Formula & Symmetry & Case & Functional & Remark & Energy relative to the R-3m order with 100% unlike pairs [meV/atom] \\
\hline
MgZr$_2$Pt$_4$Zn & R3m, rhombohedral & R3m order with 50% unlike pairs & r2SCAN+SOC & doubtful: it includes the strain energy of another functional's geometry & 65.34 \\